{"formula": "corundum (aluminum oxide)", "case": "V(O)–Cl(O) complex, charge 0, spin 1/2, about C1 symmetry, nucleus: Cl with 4 Al at 2.17 to 2.33 Å, part of the defect, 2.27 Å from the atom with the most spin", "xc": "PBEsol on HSE06 geometries", "quadrupole coupling eQVzz/h of ³⁵Cl [MHz]": 14.8, "net spin on the atom (in its Voronoi cell) [electrons]": 0.022}
{"formula": "4H-silicon carbide", "case": "Oᵢ–Cl(C) complex, 4H polytype, charge 0, spin 1/2, on the quasi-cubic site of C, about Cs symmetry, nucleus: Cl with 2 Si at 2.10 to 2.21 Å and 1 O at 2.29 Å, part of the defect, 2.21 Å from the atom with the most spin", "xc": "DD-PBE0 on HSE06 geometries", "quadrupole coupling eQVzz/h of ³⁵Cl [MHz]": -28.6, "net spin on the atom (in its Voronoi cell) [electrons]": 0.020}
{"formula": "wurtzite AlN", "sg": "P63mc", "case": "Cl on N's site, charge -1, spin 1/2, about Cs symmetry, nucleus: Cl with 4 Al at 2.10 to 2.36 Å, part of the defect, 2.31 Å from the atom with the most spin", "xc": "r2SCAN on HSE06 geometries", "remark": "the sign means little, as η is near 1", "quadrupole coupling eQVzz/h of ³⁵Cl [MHz]": -1.17}